Computed values

crystal, space group, case, method, remark, result
gallium nitride (GaN), -, "Na_Ga center, charge 0, spin 1, about Cs symmetry, nucleus: Ga with 4 N at 1.89 to 1.98 Å, 4.8 Å from the atom with the most spin, mean of 3 alike", HSE, -, quadrupole coupling eQVzz/h of ⁶⁹Ga -19.0 MHz; field-gradient asymmetry η 0.28; net spin on the atom (in its Voronoi cell) 0.000 electrons; net s spin on the atom (in its PAW sphere) -0.001 electrons; net d spin on the atom (in its PAW sphere) 0.001 electrons
β-gallium(III) oxide, "C2/m, monoclinic", "N_O–H_i, charge +1, spin 1/2, on the O site with 3 Ga at a mean 1.87 Å, about C1 symmetry, nucleus: Ga with 5 O at 1.95 to 2.11 Å and 1 N at 1.96 Å, 1.96 Å from the atom with the most spin", r²SCAN on HSE06 geometries, "this charge is never the stable one; the sign means little, as η is near 1", quadrupole coupling eQVzz/h of ⁶⁹Ga -21.5 MHz
IGZO (InGaZnO4), "P2/m, monoclinic", "V_Zn–V_Zn, Ga and Zn ordered in rows, charge -1, spin 1/2, about C1 symmetry, nucleus: Ga with 5 O at 1.88 to 2.06 Å, 2.89 Å from the atom with the most spin", DD-PBE0 on HSE06 geometries, -, quadrupole coupling eQVzz/h of ⁶⁹Ga 25.3 MHz; net spin on the atom (in its Voronoi cell) -0.001 electrons